Computed values

[PBE+U] Sr2MgCr2O7 [P-421m]: volume = 15.4 Å³ per atom
[MACE-MPA-0+D3(BJ) (machine-learned potential)] PbAl2ZrO6 [No. 123]: volume = 10.3 Å³ per atom
[DFT (PBE)] ordered CoGe0.25Si0.75 [No. 146]: volume = 11.3 Å³ per atom
[LAK] MgGdNi4 [F-43m]: volume = 14.8 Å³ per atom
[PET-OMat-S+D3(BJ) (machine-learned potential)] Sr2HfZrO6 [No. 123], external pressure of 10 GPa: volume = 13.4 Å³ per atom
[MACE-MPA-0 (machine-learned potential)] NbMo2CrN4 [No. 10], biaxial ε_∥ = +3%, (100) plane: volume = 10.2 Å³ per atom
[PET-OMat-S (machine-learned potential)] YIn2N3 [No. 71], biaxial ε_∥ = +0.8%, (001) plane: volume = 13.8 Å³ per atom
[DFT (PBEsol)] Sn2GePb2 [No. 44]: volume = 34.9 Å³ per atom